DFT results

We ran transition-state theory on HSE06-D3(BJ)//r²SCAN+rVV10 (no better than guessing on published processes) on the initial uptake of GeCl4 with no inhibitor on bare Si0.5Ge0.5(100), with buckled dimers (p(2×2)) versus amorphous SiO2 with 4.1 OH per nm² (precursor pressure at the surface 10 Pa) (remark: r2SCAN+rVV10 missed its lab check on sticking probabilities; first steps on ideal surfaces, not a film's selectivity; one patch of a glass that a learned potential made; the reference surface relaxed to a lower form; the slab has a lower form; this approach missed its lab check on selectivity; uptake on SiO2 may be too high) and found that its log10 of the uptake rate on bare SiGe over that on SiO2 (400 °C) is 6.6, its log10 of the uptake rate on bare SiGe over that on SiO2 (500 °C) is 5.9 and its log10 of the uptake rate on bare SiGe over that on SiO2 (600 °C) is 5.3.